{"formula": "shorted capacitor of polar (Pca21) Hf0.5Zr0.5O2 (001) on Ti-ended TiN(111) and under Mo(110)", "case": "8 cation planes thick, ordered alloy, rock-salt TiN and bcc Mo strained to fit the film, abrupt single-domain model, polarization counted from cubic fluorite", "xc": "LDA on r2SCAN+rVV10 geometries", "remark": "not checked against measurements; such voltages were far off in lab checks, mostly with the wrong sign", "built-in potential difference at zero D field (electron SBH, top minus bottom) [V]": 0.78}
{"formula": "OH-terminated amorphous InGaZnO₄ (6.9 OH nm⁻²)", "case": "C atom (in C12H29N3Ta; bonded to N and 3 C) of the adsorbed product of the step O-H* + Ta(NtBu)(NEt2)3 → O-Ta(NtBu)(NEt2)2* + HNEt2, 0.86 nm⁻² coverage", "xc": "r2SCAN ΔSCF on r2SCAN+rVV10 geometries", "remark": "its lab check passed, but had no case like this; one small patch, and a learned potential made the glass; the surface is metastable, as it has a lower form; the product may have lower forms", "C 1s BE (vs. E_vac of the adsorbate-free surface, one-point calibration to experiment) [eV]": 290.31}